Formula  Symmetry  Theory  Result
YSc2Al9  P4/mmm, no. 123  r²SCAN  enthalpy of formation -0.5 eV per atom
Sr4Pd3Bi8  P-4m2, no. 115  r²SCAN+rVV10  calculated Eg (with SOC) 0.00 eV
C4H8CuN2O6  P21/c, no. 14  r²SCAN+U+rVV10  largest sphere-integrated spin magnetic moment 0.73 Bohr magnetons; splitting between spin-up and spin-down bands averaged over the top 1 eV of filled states 0.014 eV; mean spin splitting ⟨ΔEs⟩ of the empty bands (lowest 1 eV) 0.002 eV; relative energy of the lowest-lying non-altermagnetic spin structure (lowest altermagnet taken as zero) 0.0 meV per magnetic atom
ZrNbAu  P4/nmm, no. 129  r²SCAN  unscreened Drude plasma energy 4.63 eV; lowest bare plasma energy over all polarisations 3.87 eV; energy of the lowest plasmon mode 14.06 eV; solar absorptance of an opaque sample 43 %; visible light transmittance of a 10 nm film 21 %; bandwidth of hyperbolic dispersion 0.00 eV
SrPdF5  C2/c, no. 15  HSE06  max. abs. magnetic moment per Pd atom (within atomic spheres) 0.58 Bohr magnetons
MgFeGa  P4/nmm  r²SCAN  average Bader volume of Mg 6.5 Å³; average Bader volume of Fe 15.2 Å³; average Bader volume of Ga 26.4 Å³
PbIn2Br8  C2/c  r²SCAN+rVV10  V/N 34 Å³/atom
AgSF  P-1, no. 2  r²SCAN  C24 9.9 GPa; C25 -2.8 GPa; C26 2.5 GPa; C34 9.7 GPa; C35 3.2 GPa; C36 -3.5 GPa
Zr2NbSe6  C2/m, no. 12  r²SCAN+rVV10  C44 29.1 GPa; C55 32.7 GPa; C66 22.0 GPa; C15 13.0 GPa; C25 6.9 GPa; C35 26.0 GPa
Ca3Ag2Al  P4/mmm, no. 123  r²SCAN  Ag 4d PDOS per atom integrated over occupied states 9.9; normalized first moment of the occupied Ag 4d projected density of states about EF -4.98 eV; Al 3p PDOS per atom integrated over occupied states 2.9; normalized first moment of the occupied Al 3p projected density of states about EF -1.33 eV
C16H20AuN4NaO4S6  P-1, no. 2  r²SCAN+rVV10  average Bader charge of Na 0.89 e; average Bader charge of Au 0.41 e; average Bader charge of C 0.21 e; average Bader charge of O -1.18 e; average Bader charge of N -1.37 e; average Bader charge of H 0.15 e
CaAg2HgCl6  R3  r²SCAN+rVV10  conduction-band effective mass 0.51 mₑ